Simulation summary

| Crystal | Space group | System | Functional | Remark | Result |
|---|---|---|---|---|---|
| otherwise clean Si(001)-2×1 with one Ge atom in the nearest like top site not bonded to the site | - | reaction Cl* + H* → HCl(g) (recombinative desorption) at neighbouring atoms of two dimers in one row (Si-Cl and Si-H), 2.36 nm² supercell | RPBE//r²SCAN+rVV10 | not checked against measurements | reaction energy (to the separated products) 1.85 eV |
| a free-standing (-101) film of 8 cation layers cut from monoclinic (P21/c) HfO2 | - | with 4 H2O taken up on each face per 35 Å² cell | r²SCAN+rVV10 | not checked against measurements | mean bond length in cation layer 1 (counted from the surface, mean of both faces) 2.129 Å; mean bond length in cation layer 2 (counted from the surface, mean of both faces) 2.126 Å; mean bond length in cation layer 3 (counted from the surface, mean of both faces) 2.125 Å; mean bond length in cation layer 4 (counted from the surface, mean of both faces) 2.125 Å |
| substitutional defect (CN)_Te in an unsupported 2H-MoTe2 monolayer | - | - | rev-vdW-DF2 | such values missed their lab check | transition level above valence band (-1/-2) 1.72 eV; transition level below conduction band (-1/-2) -0.61 eV; transition level relative to the vacuum level (-1/-2) -3.36 eV |
| RuAl | Pm-3m | jump of one host Al atom into a neighboring Al vacancy, 2.98 Å jump with fractional vector 1, 0, 0 | RPBE | not checked against measurements; not relaxed in its magnetic state | energy barrier 2.13 eV |
| reaction tmm* → CH2CCH2* + CH2* on Cu(111) | - | tmm: trimethylenemethane | optB88-vdW//rev-vdW-DF2 | the same calculation in rev-vdW-DF2 missed its lab check; the saddle has no imaginary mode on a rigid slab | activation barrier from the adsorbed reactant 2.10 eV |
| amorphous Si3N4 with 4.3 NH2 and 4.3 NH per nm² | - | reaction N-H* + MoCl5 → N-MoCl4* + HCl, 1.16 nm² cell, gas at 10 Pa | transition-state theory on rev-vdW-DF2//r²SCAN+rVV10 | this method missed its lab check on sticking probabilities; includes a surface proton's move; its edge-sharing tetrahedra may be unusually reactive; one patch of a glass that a learned potential made; the slab has a lower form | Arrhenius activation energy of the reaction from the adsorbed state (250 °C) 1.39 eV; log10 of the rate constant of the reaction from the adsorbed state in s⁻¹ (250 °C) -1.0 |
| HCOOH on H-terminated Si(110), all top-layer Si dangling bonds capped by H | - | coverage 0.80 per nm², reacted: CH3O2 (with H from the surface, on Si) | ωB97M-V//r²SCAN+rVV10 | not checked against measurements; other products may be lower | reactive adsorption energy from the gas (negative if exothermic) -1.14 eV |
| WCl6 precursor or reactant on an unpassivated α-Al2O3(0001) surface | - | molecularly adsorbed at 0.73 per nm² | r²SCAN+rVV10 | at best metastable, as a reacted form is lower in r2SCAN+rVV10 | net Bader charge on the adsorbate -0.13 e; vacuum level shift on adsorption -0.28 eV |
| Al2Cu | I4/mcm | Al–vacancy pair on the Cu sublattice | GGA-PBEsol | the same calculation in r2SCAN missed its lab check on diffusion in compounds | migration barrier (in the basal plane) 1.52 eV; activation energy of diffusion, formation plus migration (in the basal plane, stoichiometric crystal at 300 °C) 2.98 eV; migration barrier (along c) 0.89 eV; activation energy of diffusion, formation plus migration (along c, stoichiometric crystal at 300 °C) 2.34 eV |
| tetragonal (P42/nmc) HfO2 co-doped with 12.5 at.% Ga and 12.5 at.% Ta (cation basis) | - | unstressed, disorder represented by a single Hf24Ga4Ta4O64 quasirandom cell | r²SCAN | not checked against measurements; the tetragonal cell is distorted, and is tetragonal only on average | shortest edge of the pseudocubic cell 5.015 Å; middle edge of the pseudocubic cell 5.027 Å; longest edge of the pseudocubic cell 5.309 Å |
| amorphous oxide with a metal composition of In:Ga:Zn = 4:1:1 | - | O atom (bonded to 3 In and 1 Zn; 2.68 Å from the defect) at interstitial H (charge -1; as H on metal; nearest metals In at 1.9 Å, Zn at 2.0 Å, In at 2.0 Å, Ga at 3.2 Å and In at 3.5 Å) | LAK on r²SCAN geometries | such values missed their lab check; a learned potential made the glass; usually not the lowest form at this charge | quadrupole coupling C_Q of ¹⁷O 2.53 MHz |
| Ru12Sc2P7 | P-6 | geometry optimized at the r²SCAN level | LAK + Boltzmann transport with a constant mean free path | the same calculation in r2SCAN missed its lab check; so anisotropic that a polycrystal's value can lie far from the mean | apparent carrier density from the size of the mean Hall coefficient at 295 K 0.946 ×10²² cm⁻³; Hall mobility at 295 K per nm of mean free path 2.39 cm²/(V s) |
| zincblende InP | - | antimony at the indium position (Sb_In), 1×10²⁰ cm⁻³ of defects in the +2 charge state, neglecting phonon-carrier scattering | HSE06 (partly with r²SCAN force constants) + T-matrix and Boltzmann transport | the same calculation in r2SCAN missed its lab check on dopants that give free carriers; the defect's scattering is probably a little low | lattice thermal conductivity at 200 K 65.7 W/(m K); lattice thermal conductivity at 400 K 33.5 W/(m K); lattice thermal conductivity at 600 K 21.8 W/(m K) |
| amorphous oxide with a metal composition of In:Ga:Zn = 4:2:3 | - | H atom (neighbours Ga at 1.58 Å (which has 3 O), Zn at 1.94 Å (3 O); nearest O at 2.59 and 2.81 Å) at an O vacancy holding two H (charge +2; as one H on metal and a hydroxyl; the missing O was bonded to 1 In, 1 Ga and 2 Zn; nearest metals Ga at 1.8 Å, Zn at 2.1 Å, In at 2.5 Å, Zn at 2.9 Å and Zn at 3.5 Å) | r²SCAN | such values missed their lab check, which had only other elements; a learned potential made the glass | quadrupole coupling C_Q of ²H 0.073 MHz; field-gradient asymmetry η 0.28 |
| gas-phase dissociative attachment (e + Hf(SiCl3)Cl3 → SiCl3⁻ + HfCl3) | - | - | PBE0-D3(BJ)//ωB97X-D3(BJ) | not checked against measurements | thermochemical threshold energy at 0 K -0.07 eV |
| the gas-phase dissociation Ir(acac)(CO)2 → Ir(CO)2 + acac | - | acac: acetylacetonato | PBE0-D3(BJ)//ωB97X-D3(BJ) | not checked against measurements | bond dissociation energy at 0 K 4.52 eV |
| tetragonal ZrO2 (P42/nmc) whose cation sites are 6.25% La and 3.12% Ge and whose O sites are 1.56% vacant for charge compensation | - | unstressed, disorder represented by a single Zr29La2GeO63 quasirandom cell | r²SCAN+rVV10 | - | effective coordination number of La 7.8; mean bond length of La 2.430 Å; effective coordination number of Zr 6.6; mean bond length of Zr 2.150 Å; effective coordination number of Ge 4.0; mean bond length of Ge 1.784 Å |
| gas-phase dissociation GaMe2(dmae) → GaMe(dmae) + CH3 | - | dmae: 2-dimethylaminoethoxo | ωB97M-V//ωB97X-D3(BJ) | not checked against measurements | bond dissociation energy at 0 K 3.33 eV |
| OH-terminated SiO2(101) (α-cristobalite, single silanols, 4.9 OH nm⁻²) | - | etch step (*O)3Si(CH3) + H2O(g) → (*O)2Si(CH3)(OH) + *OH (H2O breaking the Si-O back bond), cell area 1.63 nm² | transition-state theory on HSE06-D3(BJ)//r²SCAN+rVV10 | r2SCAN+rVV10 missed its lab check on barriers | log10 of the rate of crossing the barrier in s⁻¹ (from the gas at 1 Torr, per free site, 25 °C) -23.3; log10 of the rate of crossing the barrier in s⁻¹ (from the gas at 1 Torr, per free site, 250 °C) -12.5; log10 of the rate of crossing the barrier in s⁻¹ (from the gas at 1 Torr, per free site, 600 °C) -6.6; log10 of the rate constant of crossing the barrier in s⁻¹ (from the adsorbed state, 25 °C) -22.0; log10 of the rate constant of crossing the barrier in s⁻¹ (from the adsorbed state, 250 °C) -7.6; log10 of the rate constant of crossing the barrier in s⁻¹ (from the adsorbed state, 600 °C) 0.0 |
| Al3YN4 | Cm | carbon at the nitrogen position (C_N), ordered alloy, 2a site coordinated by 2 Al and 2 Y at an average distance of 1.99 Å | G0W0@r²SCAN + r²SCAN relaxation energies | an unsure finite-size correction; the host's gap may be too narrow; not converged with the cell's size; not checked against measurements | transition level above valence band (+3/+2) 1.23 eV |
| surface step SiN(ads) → N(ads) + Si(ads) on CoSi2(111) with Si termination | - | - | rev-vdW-DF2 | not checked against measurements; the surface itself rearranges | reaction energy (each species adsorbed separately) 0.84 eV |
| aqueous species AsO3(HO2)²⁻ | - | tetrahedral, singlet, ligand bound by 1 O, protonated at O; ligand, in any protonation state: peroxide | ωB97M-V/SMD//B3LYP-D4 with 12 explicit outer waters | - | total intrinsic atomic orbital charge on the outer waters -0.60 e |
| amorphous InGaZnO4 | - | In atom (bonded to 6 O; 3.69 Å from the defect) at an O vacancy holding one H (charge -1; as H on metal; the missing O was bonded to 1 In, 1 Ga and 1 Zn; nearest metals In at 1.5 Å, Ga at 1.6 Å, Ga at 2.6 Å, Ga at 3.5 Å and Ga at 3.6 Å) | HSE06 on r²SCAN geometries | such values missed their lab check, which had only other elements; a learned potential made the glass; the structure isn't a minimum in HSE06; metals trap two of the electrons, and in HSE06 such forms are almost never as stable as charge +1 | quadrupole coupling C_Q of ¹¹⁵In -113 MHz |
| the gas-phase ion-pair formation e⁻ + AlMeEt → AlMe⁺ + C2H5⁻ + e⁻ | - | - | CCSD(T)//ωB97X-D3(BJ) | not checked against measurements | thermochemical threshold energy at 0 K 9.67 eV |
| gas-phase dissociative electron attachment e⁻ + Sn(CH2SiMe3)Cl3 → Sn(CH2SiMe3)Cl2⁻ + Cl | - | - | PBE0-D3(BJ)//ωB97X-D3(BJ) | not checked against measurements | thermochemical threshold energy at 0 K 0.64 eV |
| Mn + Ir system (two neutral atoms in free space) | - | lowest electronic state found, interaction energy divided by the bare nuclear Coulomb repulsion | scalar-relativistic r²SCAN | not checked against measurements | screening function (0.7 Å apart) 0.0179; screening function (0.8 Å apart) 0.0115; screening function (0.9 Å apart) 0.00751 |
| single Pd atom on freestanding monolayer 1H-MoTe2 with an O_Te substitutional defect in the upper face | - | at the energy maximum along the penetration reaction coordinate | r²SCAN+rVV10 | - | height above the sheet's mid-plane 1.24 Å; Bader charge of Pd -0.11 e; Hirshfeld moment of Pd 0.00 μB; net spin moment 0 μB; shortest Pd-O distance 2.06 Å; shortest Pd-Mo distance 2.50 Å |
| reaction AlCpCl* → Al(Cp)* + Cl* on Al-terminated Al3Ta(110) | - | - | harmonic transition-state theory on r²SCAN+rVV10//rev-vdW-DF2 | the same calculation in rev-vdW-DF2 missed its lab check on barriers | log10 of the forward rate constant in s⁻¹ (200 °C) 8.0; log10 of the forward rate constant in s⁻¹ (300 °C) 8.8; log10 of the forward rate constant in s⁻¹ (400 °C) 9.3; log10 of the backward rate constant in s⁻¹ (300 °C, per site at unit coverages) 12.8 |
| layered hexagonal (held flat) ZnO with Cd on 50% of the cation sites | - | stress-free, one quasi-random Zn24Cd24O48 cell | HSE06 on r²SCAN+rVV10 geometries | not checked against measurements | energy relative to the wurtzite phase 88.7 meV per formula unit |
| gas-phase protolysis Si(CH3)3(N(CH3)2) + N2H4 → Si(CH3)3(NHNH2) + HN(CH3)2 | - | - | ωB97X-D3(BJ) | - | reaction entropy at 298 K and 1 bar 12.6 J/(mol K); zero-point contribution to the reaction enthalpy -0.2 kJ/mol |
| SiHBr3(ads) → SiBr3(ads) + H(ads) on Si-terminated tetragonal WSi2(112) | - | - | r²SCAN+rVV10//rev-vdW-DF2 | not checked against measurements | reaction energy (each species adsorbed separately) -1.54 eV |
| gaseous SiCl3N(C(CH3)(NCH(CH3)2))(CH(CH3)2) | - | - | PBE0-D3(BJ) | - | dipole moment 7.10 D; HOMO energy -7.04 eV; calculated HOMO-LUMO gap 6.22 eV; zero-point energy 662.1 kJ/mol; standard entropy at 298 K 568 J/(mol K) |